When CsRbSn2Bi2 (P3m1, #156) is calculated with r²SCAN+rVV10, the effective mass of electrons in the (001) plane is 0.26 mₑ and the electron effective mass along c is 0.18 mₑ.